Relaxed structures from a DFT study of the ligand transfer F* + AlCl(CH3)2 → Cl* + AlF(CH3)2, which hands Cl to the added Zr atom (originally bonded to 6 F; already with 1 Cl in place of as many F) on β-ZrF4(100) with one added ZrF4 unit

They can include metastable forms and reference structures, such as a clean host or a free molecule. Learned potentials proposed many of the starting structures, and made any amorphous part.

A slab (AlC2Cl2F131H6Zr33), relaxed in r2SCAN+rVV10 with the first 54 atoms held:
175
Lattice="12.5928 0 0 3.1541 12.1914 0 0 0 32.5" pbc="T T F"
F 8.293 0.229 6.013
F 3.203 1.425 6
F 3.574 6.325 6.014
F 11.076 7.521 6
F 10.513 4.226 6.604
F 6.764 6.041 6.618
F 5.794 10.322 6.604
F 14.638 12.137 6.618
F 1.495 4.386 6.896
F 9.369 10.482 6.896
F 5.878 0.895 7.079
F 13.751 6.991 7.079
F 4.005 3.724 7.285
F 11.879 9.819 7.285
Zr 4.113 1.719 7.613
Zr 2.83 5.574 7.57
Zr 11.987 7.815 7.613
Zr 10.704 11.67 7.57
F 10.845 2.102 8.087
F 6.126 8.197 8.088
F 8.74 5.354 8.188
F 4.021 11.45 8.188
F 11.486 5.972 8.32
F 6.767 12.068 8.32
F 4.787 5.819 8.4
F 12.66 11.915 8.4
Zr 11.532 0.152 8.48
Zr 10.416 4.125 8.471
Zr 6.812 6.248 8.48
Zr 5.697 10.221 8.471
F 7.436 0.999 9.049
F 2.662 2.151 9
F 2.717 7.094 9.049
F 10.536 8.247 9.001
F 0.376 1.393 9.327
F 5.309 2.244 9.284
F 8.855 3.015 9.265
F 12.305 3.808 9.312
F 6.688 4.335 9.289
F 8.249 7.488 9.327
F 13.182 8.34 9.285
F 4.135 9.111 9.265
F 7.586 9.904 9.312
F 14.561 10.431 9.289
F 2.225 4.56 9.396
F 10.1 10.656 9.396
F 10.72 0.757 10.428
Zr 7.088 2.545 10.386
Zr 1.327 2.974 10.4
F 10.132 5.055 10.414
F 6.001 6.853 10.428
Zr 2.369 8.641 10.386
Zr 9.201 9.069 10.4
F 5.413 11.15 10.414
F 6.184 0.965 11.441
F 9.71 7.295 11.444
F 1.817 1.184 11.453
F 8.635 1.639 11.486
F 12.276 2.447 11.548
F 3.111 3.315 11.462
F 5.617 3.479 11.548
F 8.024 4.054 11.469
F 14.12 7.046 11.455
F 3.937 7.758 11.51
F 10.967 9.46 11.487
F 13.494 9.604 11.517
F 3.31 10.153 11.476
F 8.68 10.755 11.524
F 13.39 4.611 11.591
F 7.562 8.558 11.561
Zr 9.387 5.394 12.339
F 12.202 0.088 12.406
Zr 10.607 1.469 12.359
F 10.29 3.488 12.364
F 7.5 6.196 12.369
Zr 5.897 7.562 12.372
F 5.579 9.585 12.4
Zr 4.663 11.481 12.352
F 11.392 5.679 12.745
F 12.956 11.788 12.741
F 5.089 5.697 12.761
F 6.67 11.796 12.772
Zr 4.288 3.817 13.144
F 2.685 5.172 13.08
F 12.516 7.898 13.065
F 4.596 1.794 13.214
Zr 13.378 6 13.203
Zr 12.193 9.915 13.155
F 10.562 11.266 13.166
Zr 8.687 12.079 13.16
F 6.912 1.3 13.902
F 8.322 10.101 13.941
F 1.494 0.636 13.965
F 9.322 1.795 13.972
F 11.834 1.945 14.05
F 2.59 2.841 13.975
F 6.224 3.696 14.044
F 8.66 4.338 14.031
F 9.417 6.761 13.952
F 2.204 7.277 14.035
F 4.602 7.886 14.027
F 10.583 8.909 14.004
F 14.154 9.702 14.002
F 7.087 7.958 14.083
F 3.96 10.4 14.083
F 13.108 4.16 14.195
F 4.925 0.137 15.128
Zr 0.983 2.3 15.137
Zr 7.815 2.735 15.094
F 4.092 4.56 15.08
F 12.522 6.458 15.079
Zr 8.886 8.432 15.104
Zr 3.1 8.783 15.127
F 12.119 10.709 15.099
F 9.788 10.278 15.91
F 8.169 0.896 16.109
F 2.691 1.325 16.14
F 6.034 2.248 16.147
F 8.106 6.737 16.11
F 13.929 8.297 16.129
F 0.208 0.689 16.185
F 9.563 3.072 16.178
F 3.563 7.056 16.288
F 10.46 7.793 16.34
F 4.87 9.241 16.331
F 1.944 3.647 16.376
F 12.13 3.095 16.479
F 7.397 4.24 16.464
F 15.244 10.311 16.467
F 7.623 9.13 16.559
Zr 4.529 1.137 17.048
Zr 3.328 5.085 17.028
F 14.031 5.883 16.999
Zr 11.212 11.221 16.999
F 13.308 11.88 17.06
F 5.374 5.449 17.161
Zr 12.425 7.283 17.174
F 12.174 9.456 17.349
F 6.909 11.374 17.272
F 4.125 3.162 17.416
F 11.477 5.483 17.409
F 6.281 0.122 17.521
Zr 7.3 5.81 17.823
Zr 15.167 11.832 17.846
Zr 10.71 3.495 17.982
F 6.179 7.601 17.995
Zr 6.026 9.665 17.968
F 4.536 11.294 18.045
F 9.147 4.874 18.167
F 10.019 10.07 18.35
F 11.786 1.53 18.46
F 8.534 7.283 18.65
F 9.367 2.328 18.732
F 13.477 7.568 18.713
F 4.106 1.074 18.891
F 3.296 5.289 18.889
F 11.676 11.916 18.899
F 11.017 7.705 18.976
F 7.671 9.607 19.316
F 14.673 10.875 19.387
F 6.797 5.137 19.507
F 5.028 9.341 19.533
H 6.736 2.217 19.572
F 11.581 3.963 19.589
Zr 9.499 8.7 19.786
Al 8.24 0.415 20.533
C 6.762 1.66 20.514
H 5.781 1.205 20.652
H 10.502 1.33 21.243
H 6.89 2.409 21.301
Cl 10.469 10.468 21.284
H 13.633 11.769 21.476
C 9.879 0.485 21.554
Cl 8.983 7.474 21.71
H 9.653 0.636 22.613

A slab (Cl2F130Zr33), relaxed in r2SCAN+rVV10 with the first 54 atoms held:
165
Lattice="12.5928 0 0 3.1541 12.1914 0 0 0 32.5" pbc="T T F"
F 8.293 0.229 6.013
F 3.203 1.425 6
F 3.574 6.325 6.014
F 11.076 7.521 6
F 10.513 4.226 6.604
F 6.764 6.041 6.618
F 5.794 10.322 6.604
F 14.638 12.137 6.618
F 1.495 4.386 6.896
F 9.369 10.482 6.896
F 5.878 0.895 7.079
F 13.751 6.991 7.079
F 4.005 3.724 7.285
F 11.879 9.819 7.285
Zr 4.113 1.719 7.613
Zr 2.83 5.574 7.57
Zr 11.987 7.815 7.613
Zr 10.704 11.67 7.57
F 10.845 2.102 8.087
F 6.126 8.197 8.088
F 8.74 5.354 8.188
F 4.021 11.45 8.188
F 11.486 5.972 8.32
F 6.767 12.068 8.32
F 4.787 5.819 8.4
F 12.66 11.915 8.4
Zr 11.532 0.152 8.48
Zr 10.416 4.125 8.471
Zr 6.812 6.248 8.48
Zr 5.697 10.221 8.471
F 7.436 0.999 9.049
F 2.662 2.151 9
F 2.717 7.094 9.049
F 10.536 8.247 9.001
F 0.376 1.393 9.327
F 5.309 2.244 9.284
F 8.855 3.015 9.265
F 12.305 3.808 9.312
F 6.688 4.335 9.289
F 8.249 7.488 9.327
F 13.182 8.34 9.285
F 4.135 9.111 9.265
F 7.586 9.904 9.312
F 14.561 10.431 9.289
F 2.225 4.56 9.396
F 10.1 10.656 9.396
F 10.72 0.757 10.428
Zr 7.088 2.545 10.386
Zr 1.327 2.974 10.4
F 10.132 5.055 10.414
F 6.001 6.853 10.428
Zr 2.369 8.641 10.386
Zr 9.201 9.069 10.4
F 5.413 11.15 10.414
F 14.099 7.038 11.433
F 9.704 7.286 11.42
F 6.197 0.978 11.469
F 1.836 1.19 11.46
F 8.638 1.636 11.484
F 3.105 3.346 11.48
F 5.612 3.484 11.543
F 8.024 4.049 11.466
F 3.928 7.752 11.511
F 7.549 8.562 11.539
F 10.966 9.419 11.494
F 13.499 9.589 11.543
F 3.309 10.152 11.479
F 8.665 10.754 11.525
F 12.283 2.454 11.558
F 13.416 4.619 11.587
Zr 9.386 5.393 12.331
F 12.218 0.098 12.382
Zr 10.609 1.47 12.361
F 10.289 3.484 12.362
F 7.495 6.191 12.36
Zr 5.893 7.564 12.37
F 5.571 9.596 12.4
Zr 4.668 11.487 12.354
F 12.98 11.786 12.739
F 5.085 5.698 12.791
F 11.399 5.666 12.753
F 6.675 11.792 12.799
F 12.473 7.887 13.077
Zr 12.179 9.921 13.149
F 10.581 11.275 13.054
F 4.627 1.789 13.233
Zr 4.3 3.805 13.159
F 2.687 5.181 13.19
Zr 13.389 6.004 13.194
Zr 8.699 12.073 13.174
F 9.44 6.808 13.89
F 2.21 7.407 13.9
F 1.487 0.617 13.994
F 6.931 1.212 14.031
F 9.306 1.798 13.968
F 2.591 2.81 13.958
F 6.283 3.648 14.016
F 8.669 4.369 14.03
F 4.626 7.931 14.043
F 7.108 8.003 14.012
F 8.419 10.12 13.985
F 11.818 1.901 14.072
F 13.074 4.113 14.137
F 10.639 8.98 14.139
F 14.04 9.756 14.103
F 3.911 10.405 14.084
F 4.908 0.133 15.148
Zr 0.978 2.31 15.144
Zr 7.848 2.757 15.128
F 4.179 4.454 15.105
F 12.667 6.406 15.108
Zr 8.87 8.372 15.131
Zr 3.083 8.799 15.131
F 12.003 10.936 15.079
F 7.972 6.677 15.968
F 9.646 3.18 16.092
F 3.544 6.963 16.131
F 0.197 0.698 16.246
F 2.672 1.377 16.192
F 6.046 2.253 16.173
F 14.015 8.235 16.166
F 9.689 10.093 16.172
F 8.283 0.982 16.253
F 1.967 3.743 16.28
F 10.421 7.578 16.264
F 7.427 9.095 16.418
F 15.082 10.408 16.442
F 12.178 3.099 16.507
F 7.439 4.215 16.53
F 4.704 9.199 16.481
Zr 4.537 1.163 17.044
Zr 3.385 5.099 17.034
F 12.05 9.349 17.023
Zr 11.177 11.221 16.952
F 5.431 5.534 17.073
F 14.077 5.891 17.223
Zr 12.439 7.256 17.192
F 6.886 11.417 17.246
F 11.532 5.442 17.426
F 6.313 0.087 17.475
F 4.112 3.169 17.453
F 13.084 11.709 17.661
Zr 7.343 5.869 17.837
Zr 15.161 11.819 17.908
Zr 10.692 3.497 17.979
Zr 6.069 9.698 17.988
F 4.521 11.252 18.018
F 6.168 7.643 18.143
F 9.181 4.941 18.201
F 8.619 7.428 18.303
F 11.715 1.524 18.442
F 9.282 2.339 18.563
F 13.467 7.804 18.683
F 10.556 10.391 18.702
F 4.322 1.073 18.915
F 3.482 5.354 18.887
F 11.026 7.667 18.877
F 7.939 9.779 19.049
F 6.744 5.064 19.424
F 11.525 3.912 19.62
F 14.977 11.036 19.598
F 5.394 9.581 19.735
Zr 9.57 8.713 19.775
Cl 8.378 7.303 21.22
Cl 10.676 9.731 21.567
